compound  symmetry  case  method  remark  q_Bader [e]  closest Be-O contact [Å]
Be1 O1(0001) surface  P63mc  wurtzite-type slab 21.9 Å thick, stepped surface with cell edges of 5.39 and 5.39 Å enclosing 60°, for the beryllium atom 1.20 Å deeper than the top atom of one face  r2SCAN  may depend on the slab's thickness  1.73  1.527